Within HSE06 ΔSCF on r2SCAN+rVV10 geometries, a surface As atom (bonded to 3 In, and to Si of the adsorbate; 0.4 Å below the adsorbate-free surface's top heavy atom) beside the adsorbed product of the step SiH3(NiPr2) → SiH3* + NiPr2* on bare, unpassivated (110) InAs (adsorbed at a surface density of 0.64 × 10¹⁴ per cm²) (remark: its lab check passed, but had no case like this; the product may have lower forms) is found to have an As 3d5/2 BE shift from the substrate signal of 0.36 eV. Within PBEsol ΔSCF on r2SCAN+rVV10 geometries, a C atom (in C8H17CoN2; bonded to 2 N and C) of the adsorbed product of the step O-H* + Co(iPr-amd)2 → O-Co(iPr-amd)* + HiPr-amd (iPr-amd = N,N'-diisopropylacetamidinato) on silanol-terminated SiO2 (α-cristobalite, (101) face) with 4.9 single ≡Si–OH sites per nm² (adsorbed at a surface density of 0.61 × 10¹⁴ per cm²) (remark: its lab check passed, but had no case like this; the product may have lower forms; less sure, as electrons probably drifted into a level that the hole pulls down) is found to have a C 1s binding energy (referenced to the vacuum level of the adsorbate-free surface, calibrated to one measured line) of 291.91 eV. The F-F pair (FO–FO) in bromellite (beryllium oxide) (charge -2, atom: Be with 2 O at 1.74 to 1.83 Å, 2 Be at 2.05 to 2.20 Å and 1 F at 2.12 Å, 1.2 Å from the defect) was studied in PBEsol ΔSCF on r2SCAN geometries (remark: such values missed their lab check, which had only other elements), where its binding-energy shift of the Be 1s photoemission peak from its position in the defect-free material equals -2.62 eV. gaseous MoF4Cl2 (name: dichlorotetrafluoromolybdenum) was studied in binary-encounter-Bethe (BEB) theory on G0W0 levels//ωB97X-D3(BJ) (remark: not checked against measurements), where its electron-impact total ionization cross section (TICS) at 200 eV equals 12.9 Å², its electron-impact total ionization cross section (TICS) at 500 eV equals 8.09 Å² and its electron-impact total ionization cross section (TICS) at 1000 eV equals 5.05 Å². A free-standing (100) nanofilm (thickness 1.41 nm) of cubic Mo3Si (trimolybdenum silicide) (Pm-3n) (11 atomic planes, Mo/Si termination top and bottom) was studied in PBEsol + non-self-consistent spin-orbit coupling on rescaled r2SCAN geometries, where its N(EF) equals 0.664 states/(eV atom). An ordered substitutional alloy with Ge occupying 1/16 of the Ru sites in Ru (ruthenium) (P6_3/mmc) (charge-neutral Ru15Ge cell with P-6m2 symmetry, under [0001] uniaxial tensile stress, remaining stresses zero) was studied in r2SCAN (remark: run without spin, though a magnetic state lies lower at the highest stress), where its strain perpendicular to both the pulling direction and [2-1-10] at 1% axial extension equals -0.3 %, its strain perpendicular to both the pulling direction and [2-1-10] at 2.5% axial extension equals -0.6 %, its strain perpendicular to both the pulling direction and [2-1-10] at 5% axial extension equals -1.1 %, its strain perpendicular to both the pulling direction and [2-1-10] at 7.5% axial extension equals -1.6 %, its strain perpendicular to both the pulling direction and [2-1-10] at 8.8% axial extension equals -1.8 % and its strain perpendicular to both the pulling direction and [2-1-10] at 10% axial extension equals -2.0 %. Within HSE06, an adatom of Cr on free-standing monolayer 1T-SnS2 (remark: the adatom has sunk in, nearly as a split interstitial; such values missed their lab check) is found to have a (0/+1) thermodynamic transition level above the valence band edge of 1.34 eV, a (0/+1) thermodynamic transition level below the conduction band edge of 1.18 eV and a Fermi-level position of the +1/0 charge-state transition, with the vacuum level as zero of -6.10 eV. Within LAK on r2SCAN geometries, an H atom (neighbours Ga at 1.56 Å (which has 3 O); nearest O at 2.69 and 2.71 Å) at an O vacancy holding one H (charge +1; as H on metal; the missing O was bonded to 3 Ga; nearest metals Ga at 1.6 Å, Ga at 2.8 Å, Ga at 2.9 Å, In at 3.1 Å and Ga at 3.5 Å) in amorphous ternary oxide containing indium and gallium in a mole ratio of 1 to 2 (remark: such values missed their lab check, which had only other elements; a learned potential made the glass) is found to have a nuclear quadrupole coupling constant C_Q of ²H of 0.081 MHz and a quadrupolar asymmetry parameter ηQ of 0.09. Within binary-encounter-Bethe (BEB) theory on Hartree-Fock orbitals with an ωB97M-V threshold, gaseous AsH2(NCO) (name: (isocyanato)arsine) (remark: this method missed its lab check) is found to have a maximum total electron ionization cross section σ_max of 8.24 Å². Hg on the Ga site (HgGa) in monoclinic gallium(III) oxide (charge +1, spin 1, on the Ga site with 6 O at a mean 2.00 Å, about Cs symmetry, nucleus: O with 2 Ga at 1.86 to 1.97 Å and 1 Hg at 2.15 Å, 2.15 Å from the atom with the most spin, mean of 2 alike) was studied in DD-PBE0 on HSE06 geometries, where its ¹⁷O isotropic hyperfine coupling constant equals -23.3 MHz, its electron–nuclear dipolar coupling constant T for ¹⁷O (A∥ = A_iso + 2T) equals -28.1 MHz, its electric quadrupole interaction constant eQV_zz/h of O-17 equals 7.76 MHz and its Voronoi atomic spin population ρ equals 0.333 electrons. Within DD-r2SCAN, Co on Zn's site in ZnTe (F-43m) (net spin 3 μB at charge 0 and 2 μB at charge -1) is found to have a (-1/0) thermodynamic transition level above the valence band edge of 1.63 eV and a (-1/0) thermodynamic transition level below the conduction band edge of 0.86 eV. Within r2SCAN+rVV10, GaMe3 adsorbed on bare amorphous HfO2 (molecular adsorption, coverage 0.84 nm⁻²) (remark: one small patch, and a learned potential made the glass) is found to have a Bader charge on the adsorbate (net, positive for electron loss) of 0.01 e and an E_vac(after adsorption) − E_vac(before adsorption) of 0.15 eV. the dissociation step *cyclo[CH(SiCl2)CHCHCHCH] → *C5H5 + *SiCl2 on HfSi(210) (Si-terminated, axes b < c < a) was studied in optB88-vdW//rev-vdW-DF2 (remark: the same calculation in rev-vdW-DF2 missed its lab check), where its ETS − EIS, with the adsorbed reactant as initial state equals 0.47 eV. the reaction Si2H6* → SiH3SiH2* + H* on Si-terminated CoSi2(111) precovered with 5.4 Co per nm² (1.12 nm² cell) was studied in optB88-vdW//rev-vdW-DF2 (remark: the same calculation in rev-vdW-DF2 missed its lab check on clean surfaces' barriers; no saddle was found on the path; a reactant or product has no intact minimum), where its highest energy on the proposed pathway, referenced to products adsorbed on separate slabs equals 0.48 eV and its apparent activation energy along the proposed path, relative to the reactant in the gas phase equals -2.48 eV. Within HSE06, an N atom (bonded to 1 H at 1.01 Å, 1 Al at 1.91 Å and 2 Ga at 1.96 to 1.97 Å; bonded to the added H; 6.1 Å into the Al0.25Ga0.75N from the interface at the N face (000-1) of Al0.25Ga0.75N) at interstitial H (charge +1; 5.1 Å into the Al0.25Ga0.75N from the interface at the N face (000-1) of Al0.25Ga0.75N) in a stack of Al0.25Ga0.75N capped with Si3N4 on its polar surfaces (remark: one small model of the interface) is found to have an IAO atomic charge of nitrogen in the electronic ground state of -0.84 e. the gas-phase dissociative electron attachment e⁻ + CoCp(PMe3) → Co(PMe3)⁻ (as loosely held pieces) + Cp was studied in ωB97M-V//ωB97X-D3(BJ) (remark: not checked against measurements), where its thermodynamic threshold (T = 0 K) equals 3.69 eV. the elementary step Mo(acac)3* → Mo(acac)2* + acac* on Mo(110) with 4.6 CH3 nm⁻² preadsorbed (1.75 nm² cell, acac: acetylacetonate) was studied in harmonic transition-state theory on rev-vdW-DF2 (remark: this method missed its lab check on clean surfaces' barriers; may be too fast, as any rise to the separated fragments isn't counted), where its log10(kf/s⁻¹) at 200 °C equals -2.5, its log10(kf/s⁻¹) at 300 °C equals 0.2 and its log10(kf/s⁻¹) at 400 °C equals 2.1. Within r2SCAN with semicore states, an O atom (bonded to 1 Ga and 3 Zn at 1.86 to 2.09 Å) in amorphous In-Ga-Zn oxide (In:Ga:Zn = 2:1:3) (defect-free, quenched sample 4) (remark: such values missed their lab check; a learned potential made the glass) is found to have a ¹⁷O quadrupolar coupling constant C_Q of -1.96 MHz. Within r2SCAN, Be on the Sc site (BeSc) in cubic Al3Sc (scandium trialuminide) (Pm-3m) (remark: not checked against measurements) is found to have a dissolution energy of Be with elemental bulk Be and Sc as reference states of 3.62 eV. an O vacancy close to the o-HfO2(100)/a-SiO2 heterointerface (3.0 Å into orthorhombic HfO2 from interface 2, site bonded to 4 Hf) was studied in HISS (remark: one site in one model; the same calculation in HSE06 missed its lab check), where its ε(0/-2) − E_VBM (orthorhombic HfO2) equals 5.98 eV. An In atom (with a share of the trapped electrons; neighbours O at 2.03, 2.14 and 2.19 Å; nearest metal Ga at 2.53 Å; 3.4 Å from the defect) at interstitial H (charge -1; as a hydroxyl; nearest metals Ga at 2.5 Å, Ga at 2.7 Å, In at 2.7 Å, In at 2.7 Å and Zn at 2.8 Å) in a-InGaZnO (In:Ga:Zn = 1:4:1) was studied in HSE06 on r2SCAN geometries (remark: such values missed their lab check, which had only other elements; a learned potential made the glass; metals trap two of the electrons, and in HSE06 such forms are almost never as stable as charge +1; includes a lasting rearrangement of the glass), where its quadrupole coupling constant C_Q of ¹¹⁵In equals -440 MHz and its quadrupolar asymmetry parameter ηQ equals 0.69. Within r2SCAN on r2SCAN+rVV10 geometries, a freestanding Hf0.5Zr0.5O2 membrane with (-111) faces and 6 cation layers, derived from the monoclinic P21/c polymorph (Hf and Zr in alternate planes, with 2 H2O taken up on each face, doped with 2 N for O and 1 O vacancy per 44 Å² cell, dopants in the outermost cation layer at the face with the higher vacuum level before doping) (remark: the same calculation in r2SCAN+rVV10 missed its lab check) is found to have a dopant segregation energy ΔE_seg from the middle of the film (negative when favoured) of -2.035 eV per N. Au(100) slab, initially bare, with S surface coverage of 8.9 atoms per square nanometre (lateral cell area of 1.34 nm²) was studied in r2SCAN+rVV10 (remark: a rebuilt layer, which a real surface needn't reach), where its mean Bader charge of lifted surface Au bonded to 2 S from the added atoms, before modification equals -0.05 e, its average Bader charge after modification on lifted surface Au bonded to 2 added S equals 0.19 e, its pre-modification mean bond distance of intact back bonds to Au for lifted surface Au coordinated by 2 added S equals 2.899 Å and its final (post-modification) average length of the surviving Au–Au back bonds of a lifted surface Au that has gained 2 S from the added atoms equals 2.900 Å. Within HSE06, Ir on the Te site (IrTe) in α-tellurium dioxide (remark: spin-orbit coupling matters here, and is left out; less sure for a partly filled d or f shell; an unsure finite-size correction; the carriers may be the host's own; a charge may not be stable; the host's gap may be too narrow) is found to have a (-5/-3) thermodynamic transition level above the valence band edge of 3.46 eV and a (-5/-3) thermodynamic transition level below the conduction band edge of 0.74 eV. thermal ALD of Mo5Si3 on its own Si-terminated (110) face with the molybdenum precursor Mo(N(CH3)2)4 followed by the co-reactants Si2Cl6 and then H2 (doses: 10 Pa for 2 s then 100 Pa for 10 s then 100 Pa for 10 s, with 5 s purges) was studied in a mean-field microkinetic model on RPBE//rev-vdW-DF2 (worse than guessing on published processes) (remark: this model missed its lab check; growth from the precursor alone may be false; the model has no sink for the precursor's carbon, so any that stays limits growth; no growth of Mo5Si3; that may be false, as this functional puts deposition too far uphill), where its net GPC (Mo, 400 °C) equals 0.00 atoms/nm² and its net GPC (Si, 400 °C) equals 0.00 atoms/nm². diffusion of the pair of substitutional S and a vacancy on Si sites along the coincidence interface of tetragonal MoSi2(110) with Ti(0001) (4:9 lattice match, 0.1° rotation, strains of 2.8% and 2.5% in Ti) was studied in r2SCAN (remark: this method missed its lab check; an idealized interface), where its migration barrier along [-111] equals 3.39 eV, its activation energy for in-plane migration normal to [-111] equals 3.39 eV, its excess migration barrier over bulk for the easiest direction equals 2.24 eV and its migration barrier in the easiest direction minus the bulk's, plus the segregation energy equals -0.06 eV. C on N's site next to Li on Al's site in wurtzite AlN (P63mc) (charge 0, spin 1/2, about Cs symmetry, nucleus: Al with 3 N at 1.87 to 1.89 Å and 1 C at 2.21 Å, 2.21 Å from the atom with the most spin, mean of 2 alike) was studied in HSE06 (remark: this charge is never the stable one), where its quadrupole coupling constant CQ(²⁷Al) equals 13.2 MHz, its electric field gradient asymmetry parameter equals 0.17, its Voronoi atomic spin population ρ equals 0.052 electrons, its PAW-sphere s spin population of the atom equals 0.003 electrons, its p-projected spin magnetization within the atom's PAW sphere equals 0.018 electrons and its atomic d spin population ρd (PAW sphere) equals 0.008 electrons. Within RPBE//r2SCAN+rVV10, the reaction O-Ta(NtBu)(NEt2)2* + H2O → O-Ta(NtBu)(NEt2)(OH)* + HNEt2 (co-reactant's ligand exchange; following O-H* + Ta(NtBu)(NEt2)3 → O-Ta(NtBu)(NEt2)2* + HNEt2; the grafted Ta is bonded to one O and two OH of the surface) on (0001) surface of α-Al2O3, hydroxylated with 15.3 bridging OH per nm² (periodic cell with a 1.37 nm² cross section) (remark: not checked against measurements; includes a rearrangement of the surface) is found to have an adsorption energy prior to reaction (negative values indicate binding) of -0.21 eV. Within HSE06-D3(BJ)//r2SCAN+rVV10, the reaction O-H* + O-Y(MeCp)2* → (O)2Y(MeCp)* + MeCpH (later ligand exchange; following O-H* + Y(MeCp)3 → O-Y(MeCp)2* + MeCpH; the grafted Y is bonded to one O and one OH of the surface) on bixbyite-type Y2O3(111), hydroxylated, with a bridging OH density of 3.1 nm⁻² (periodic cell with a 1.94 nm² cross section) (remark: r2SCAN+rVV10 missed its lab check on barriers) is found to have a reverse activation barrier Ea,r with respect to the adsorbed products of 0.23 eV. Within r2SCAN, S in an interstitial position (S_i) in cubic Ni3Si (trinickel silicide) (Pm-3m) (lowest-energy site, S coordinated by 6 Ni and 2 Si) is found to have a lowest of the three local vibrational mode energies of S (host atoms fixed) of 30 meV, a S vibrational energy ħω (middle of three modes, frozen host lattice) of 42 meV and a highest S vibrational frequency ħω in the rigid-lattice approximation of 61 meV. aqueous [Cu(NH2OH)3(H2O)3]²⁺ (octahedral, doublet, ligand bound by 1 O on N and 2 amine N, protonated at O on N ×2 and amine N; ligand, in any protonation state: hydroxylamine) was studied in ωB97M-V/SMD//B3LYP-D4 with no outer waters, where its energy of the highest occupied molecular orbital equals -10.061 eV, its LUMO energy (may be a diffuse state) equals -0.662 eV, its solvation energy ΔE_solv in implicit solvent equals -896.3 kJ mol⁻¹ and its μ (center-of-mass origin) equals 8.50 D. gaseous MoF3 (name: molybdenum trifluoride) was studied in G0W0@ωB97X-D3(BJ)//ωB97X-D3(BJ) (remark: not checked against measurements), where its binding energy of occupied level 7, counted from the highest, with levels of like energy grouped equals 16.8 eV, its binding energy of occupied level 8, counted from the highest, with levels of like energy grouped equals 36.1 eV and its binding energy of occupied level 9, counted from the highest, with levels of like energy grouped equals 36.7 eV.